DFT results

CuOSY in No. 129 was studied in r²SCAN+rVV10, where its magnetization M equals 0.00 Bohr magnetons per atom.
O$_3$RbSb in No. 109 was studied in DFT (r2SCAN), where its magnetization M equals 0.00 Bohr magnetons per atom.
C$_4$N$_4$PbS$_4$Zn in No. 5 was studied in DFT (r2SCAN), where its magnetization M equals 0.00 Bohr magnetons per atom.
W-phase MgYZn$_2$ was studied in DFT (r2SCAN), where its magnetization M equals 0.00 Bohr magnetons per atom.
As$_3$Bi$_2$K$_3$O$_{12}$ in No. 15 was studied in DFT (r2SCAN), where its magnetization M equals 0.00 Bohr magnetons per atom.
Within DFT-PBEsol, MgMoN$_4$Sr$_2$ in No. 152 is found to have a magnetization M of 0.00 Bohr magnetons per atom.
Within r²SCAN+rVV10, K$_2$S$_2$Te in No. 36 is found to have a magnetization M of 0.00 Bohr magnetons per atom.
NbIBrCl3 in P21 was studied in r²SCAN+rVV10, where its magnetization M equals 0.00 Bohr magnetons per atom.